Simulation summary

r2SCAN gives PtGeTe [Pmn21] (remark: doubtful) an intrinsic resistivity at 300 K of 20.0 μΩ cm.
PBEsol gives CaZrP2 [R-3m] an intrinsic resistivity at 300 K of 27.3 μΩ cm.